First-principles data

We ran DFT-r2SCAN on TaO (Fm-3m, No. 225) (with the lattice vectors of TaC) (remark: without LO-TO splitting) and found that its highest phonon wavenumber at q = 0 (without LO–TO splitting) is 203 cm^-1.